According to r2SCAN ΔSCF on r2SCAN+rVV10 geometries, an Al atom (in CH3Al; bonded to C, and to 3 Al of the surface) of the adsorbed product of the step AlMe2* → AlMe* + Me* (earlier: AlMe3 monomer dissociates at its bond to Me) on pristine aluminum (111) substrate (coverage 0.91 per nm²) (remark: its lab check passed, but had no case like this; the product may have lower forms) has a binding energy of the Al 2p3/2 photoemission line (zero at the Fermi level, calibrated using one measured line) of 72.43 eV, a ΔBE(Al 2p3/2) vs. the substrate peak of -0.22 eV, an initial-state term of ΔE_B(Al 2p3/2) relative to the substrate line of -0.20 eV and a final-state term of ΔE_B(Al 2p3/2) relative to the substrate peak of -0.02 eV.

According to HSE06 ΔSCF on r2SCAN+rVV10 geometries, a surface Al atom (bonded to 5 O; 2.4 Å below the adsorbate-free surface's top heavy atom) beside intact adsorbed acetic acid on bare amorphous Al2O3 (coverage 0.90 per nm²) (remark: one small patch, and a learned potential made the glass; its calibration, in a metal, may not carry over; at best metastable, as a reacted form is lower) has an Al 2p3/2 BE (vs. E_vac of the adsorbate-free surface, one-point calibration to experiment) of 80.14 eV.